Simulation summary

1. antiperovskite Gd3AlC, (001) in-plane biaxial strain of -2.4%: SevenNet-0 (machine-learned potential) (remark: without LO-TO splitting) highest zone-center phonon frequency 465 cm-1
2. YPdAs (F-43m): PET-OMAD-S+D3(BJ) (machine-learned potential) (remark: without LO-TO splitting) highest zone-center phonon frequency 201 cm-1
3. orthorhombic Sc4Ga3N7 (Immm): r2SCAN meta-GGA (remark: without LO-TO splitting) highest zone-center phonon frequency 694 cm-1
4. Sr2CuO2F2 (I4/mmm): MACE-MPA-0 (machine-learned potential) (remark: without LO-TO splitting) highest zone-center phonon frequency 414 cm-1
5. Ba3SrAg4S6 (Cm), on the lattice of Ba3SrAg4Se6: PET-OMAD-S (machine-learned potential) (remark: without LO-TO splitting) highest zone-center phonon frequency 232 cm-1
6. C6Br4O6Ru2 (C2/m), at 2 GPa: PET-OMat-S+D3(BJ) (machine-learned potential) (remark: without LO-TO splitting) highest zone-center phonon frequency 2133 cm-1
7. orthorhombic Cs3H2F (Immm): DFT (PBEsol) (remark: without LO-TO splitting) highest zone-center phonon frequency 614 cm-1
8. rhombohedral MgZn3O4 (R-3m): DFT (PBEsol) (remark: without LO-TO splitting) highest zone-center phonon frequency 577 cm-1
9. Hf5ZrO6 (P-6): r2SCAN meta-GGA (remark: without LO-TO splitting) highest zone-center phonon frequency 550 cm-1
10. monoclinic HgZn2CdSSe3 (Cm), (001) in-plane biaxial strain of -0.75%: Stillinger-Weber (force field) (remark: without LO-TO splitting) highest zone-center phonon frequency 425 cm-1
11. cubic ZrPdSn (F-43m), (111) in-plane biaxial strain of +1%: r2SCAN meta-GGA (remark: without LO-TO splitting) highest zone-center phonon frequency 195 cm-1
12. trigonal Fr2ZnCdI6 (P-3m1), in the Fr2MgZnI6 lattice: DFT (PBEsol) (remark: without LO-TO splitting) highest zone-center phonon frequency 150 cm-1
13. rhombohedral Pb2Zn2S3Te (R3m), in the Cd2Zn2S3Te lattice: r2SCAN meta-GGA (remark: without LO-TO splitting) highest zone-center phonon frequency 376 cm-1
14. tetragonal RuCu8 (I4/mmm), in the RuNi8 lattice: r2SCAN meta-GGA (remark: without LO-TO splitting) highest zone-center phonon frequency 275 cm-1
15. tetragonal Mg2Zn3O5 (I4/mmm), (001) in-plane biaxial strain of +2%: DFT (PBEsol) (remark: without LO-TO splitting) highest zone-center phonon frequency 603 cm-1
16. Zr4PdAg (Cmmm): DFT (PBEsol) (remark: without LO-TO splitting) highest zone-center phonon frequency 218 cm-1
17. trirutile MgTa2O6, uniaxial strain ε = +1.6% along [110]: HSE06 hybrid DFT (remark: without LO-TO splitting) highest zone-center phonon frequency 893 cm-1
18. monoclinic AuPS2 (Pm), +2% (100) biaxial strain, out-of-plane dimension fixed: r²SCAN+D3(BJ) (remark: without LO-TO splitting) highest zone-center phonon frequency 585 cm-1
19. In3GaSb2As6 (P3m1), on the lattice of In3GaAl2As6: r2SCAN meta-GGA (remark: without LO-TO splitting) highest zone-center phonon frequency 283 cm-1
20. orthorhombic TaNb2Au6Al3 (Cmmm): PET-OMAD-S (machine-learned potential) (remark: without LO-TO splitting) highest zone-center phonon frequency 281 cm-1
21. hexagonal ScAgGa (P-6m2), uniaxial strain ε = -0.75% along [1-100]: DFT-LDA (remark: without LO-TO splitting) highest zone-center phonon frequency 227 cm-1
22. monoclinic Si4Ge3Sn (Pm): r2SCAN meta-GGA (remark: without LO-TO splitting) highest zone-center phonon frequency 478 cm-1
23. tetragonal LiBaInBi2 (I-4m2): PET-OMat-S (machine-learned potential) (remark: without LO-TO splitting) highest zone-center phonon frequency 216 cm-1
24. Pb2H2O2ClBr (P3m1): HSE06 hybrid DFT (remark: without LO-TO splitting) highest zone-center phonon frequency 3786 cm-1
25. In2Ga2AsSb3 (Pmm2): r2SCAN meta-GGA (remark: without LO-TO splitting) highest zone-center phonon frequency 225 cm-1
26. Y2Ru2Ga (Immm): r2SCAN meta-GGA (remark: without LO-TO splitting) highest zone-center phonon frequency 211 cm-1
27. monoclinic Na2AcLuSe4 (P2/m): SevenNet-0 (machine-learned potential) (remark: without LO-TO splitting) highest zone-center phonon frequency 162 cm-1
28. orthorhombic Be2PN3 (Cmc2_1), under an applied pressure of 10 GPa: DFT (PBEsol) (remark: without LO-TO splitting) highest zone-center phonon frequency 1052 cm-1
29. tetragonal Zr4NiPd (P4/mmm): DFT (PBEsol) (remark: without LO-TO splitting) highest zone-center phonon frequency 229 cm-1
30. tetragonal Ba2Sr2Ca4Si3Ge (I4mm): PET-OMAD-S (machine-learned potential) (remark: without LO-TO splitting) highest zone-center phonon frequency 244 cm-1
31. rhombohedral InAu2Sb (R-3m): HSE06 hybrid DFT (remark: without LO-TO splitting) highest zone-center phonon frequency 116 cm-1
32. rhombohedral Hf2NbC2 (R-3m): DFT (PBEsol) (remark: without LO-TO splitting) highest zone-center phonon frequency 621 cm-1